DFT results

Crystal  System  Method  Remark  Mean Bader charge per cation in cation plane 13 [e]  Mean Bader charge per cation in cation plane 14 [e]  Mean Bader charge per cation in cation plane 15 [e]  Mean Bader charge per cation in cation plane 16 [e]  Mean Bader charge per cation in cation plane 17 [e]
a shorted capacitor of tetragonal (P4mm) BaTiO3 (001) between TiN(001) electrodes  17 cation planes thick, ending in TiO2, rock-salt TiN strained to fit the film, abrupt single-domain model, planes counted from the interface that the polarization points away from  r²SCAN+rVV10  not checked against measurements; the electrode is strained by up to 6.1%  2.28  1.56  2.28  1.56  2.07